The (110) surface of alpha-cesium chloride (space group Pm-3m, cubic) (8.4 Å film) was studied in PBE+D4, where its E_vac − E_VBM equals 5.4 eV. Experimentally, CsCl (Pm-3m) has an ionisation energy of 7.71 eV (photoelectric threshold). An isolated sheet of Sb2Te3 (antimony telluride) (space group R-3m, rhombohedral) (2 layers) was studied in PBEsol+D3(BJ), where its E_vac − E_VBM equals 4.5 eV. The (0001) surface of quartz-type germanium dioxide (7.7 Å film) was studied in PBE0@PBE, where its E_vac − E_VBM equals 10.0 eV. The (11-20) surface of S2 Tl1 Y1 (space group R-3m, rhombohedral) (7.9 Å film) was studied in LDA, where its E_vac − E_VBM equals 5.0 eV. An isolated sheet of skippenite (Bi2Se2Te) (1 layer) was studied in LDA, where its E_vac − E_VBM equals 6.1 eV. An isolated sheet of PbI2 (lead iodide) (space group P6_3mc, hexagonal) (3 layers) was studied in RPBE+D3, where its E_vac − E_VBM equals 5.9 eV. Within r²SCAN, the (001) surface of rutile HfO2 (space group P42/mnm) (8.0 Å film) is found to have an E_vac − E_VBM of 5.4 eV. Within vdW-DF-cx, an isolated sheet of Sc2Te3 (scandium(III) telluride) (space group R-3m, rhombohedral) (2 layers) is found to have an E_vac − E_VBM of 5.2 eV. The (110) surface of zinc-blende GaAs (space group F-43m) (12.1 Å film) was studied in PBEsol, where its E_vac − E_VBM equals 4.9 eV. In the lab, it shows an ionisation energy of 5.49 eV ((110) face, photothreshold). Within PBE, the (110) surface of Ta2O5 (space group Cmmm) (11.0 Å film) is found to have an E_vac − E_VBM of 6.5 eV. The (11-20) surface of ordered Sn0.25Si0.25Ge0.5 (space group P3m1, trigonal) (6.2 Å film, hydrogen-capped) was studied in rev-vdW-DF2, where its E_vac − E_VBM equals 5.2 eV. Within LAK, an isolated sheet of ordered Sn0.5Ge0.5Se1.25S0.75 (remark: doubtful) is found to have an E_vac − E_VBM of 6.4 eV. A slab cut parallel to the (110) plane of CdO (cadmium oxide) (about 9 Å thick, with Mg for the outermost Cd) was studied in HSE06@PBE, where its E_vac − E_VBM equals 6.5 eV. Within PBE, the (11-20) surface of C2 Ga1 Ta1 (space group R3m, rhombohedral) (6.9 Å film) is found to have an E_vac − E_VBM of 4.2 eV. The (001) surface of Bi2 Li9 Sb1 (space group Immm, orthorhombic) (7.0 Å film) was studied in PBEsol, where its E_vac − E_VBM equals 4.1 eV. The (11-20) surface of delafossite CuGaO2 (space group R-3m) (8.9 Å film) was studied in r²SCAN, where its E_vac − E_VBM equals 4.7 eV. Within PBE+D3(BJ), an isolated sheet of tetradymite-type Sb2SeTe2 (2 layers) is found to have an E_vac − E_VBM of 4.7 eV. Within PBE, the (010) surface of Li1 N1 O2 (space group Imm2, orthorhombic) (12.9 Å film) is found to have an E_vac − E_VBM of 7.0 eV. Within LDA, the (111) surface of diamond-cubic Ge (space group Fd-3m) (13.0 Å film, hydrogen-capped) is found to have an E_vac − E_VBM of 4.5 eV. The (11-20) surface of As1 In2 N1 (space group R3m, rhombohedral) (3.9 Å film) was studied in PBEsol, where its E_vac − E_VBM equals 5.3 eV. Within PBEsol, the (110) surface of Co1 Sc1 Te1 (space group F-43m, cubic) (4.2 Å film) is found to have an E_vac − E_VBM of 3.5 eV. The (001) surface of In2PAs (space group P213) (11.1 Å film) was studied in TPSS, where its E_vac − E_VBM equals 4.9 eV. An isolated sheet of I6 Pb1 Sn1 (space group R3, rhombohedral) (2 layers) was studied in HSE06@PBE, where its E_vac − E_VBM equals 6.6 eV. Within PBE+D3, a sheet of Sb2S3 (space group R-3m) (2 layers) is found to have an E_vac − E_VBM of 5.7 eV. Within HSE06@PBE, the (11-20) surface of ordered Cd0.5Zn0.5S (space group P3m1, trigonal) (4.0 Å film) is found to have an E_vac − E_VBM of 7.1 eV. Within PBE, an isolated sheet of AlN (aluminum nitride) is found to have an E_vac − E_VBM of 5.3 eV. Within PBE, the (11-20) surface of Hf1 S6 Zr2 (space group P-3m1, trigonal) (9.4 Å film) is found to have an E_vac − E_VBM of 5.2 eV. The (11-20) surface of Al3PAs2 (space group P3m1) (9.9 Å film) was studied in rev-vdW-DF2, where its E_vac − E_VBM equals 5.6 eV. Within r²SCAN, the (001) surface of BiS2 (bismuth disulfide) (space group C2/m, monoclinic) (4.4 Å film) is found to have an E_vac − E_VBM of 5.7 eV. The (11-20) surface of CdHgSTe (space group P3m1) (8.7 Å film) was studied in RPBE, where its E_vac − E_VBM equals 5.2 eV. An isolated sheet of ZrNCl (zirconium nitride chloride) (space group R-3m, rhombohedral) (2 layers) was studied in HSE06, where its E_vac − E_VBM equals 7.2 eV. Within PBEsol, the (010) surface of TaVO5 (space group P21/m) (5.6 Å film) is found to have an E_vac − E_VBM of 6.9 eV.